DFT results

Task: estimate the r2SCAN meta-GGA result for the recoil ejection of SiH2 from the surface of Si(111), with one H on each top Si atom, then modified (added H: 3.5 per nm²) (center-of-mass impulse on SiH2 along the outward normal, with its Si atom 0.94 Å below the highest atom and 2 Si-Si bonds to the substrate, cell area 1.15 nm², T = 0 K) (remark: Bader's method divides the host's own bonds unreliably).
Answer: net Bader charge of the kicked silicon atom prior to recoil 1.36 e and average net atomic charge (Bader) per Si atom bonded to it before the recoil is applied 0.54 e